Simulation summary

Within DFT-PBEsol, cubic Ra2ZrTiO6 [Fm-3m] (remark: doubtful: the cell and its end members may not have kept one structure) is found to have an energy of mixing ΔE_mix (reference states: RaTiO3 and RaZrO3, both in space group Pm-3m) of -5.077 meV per atom.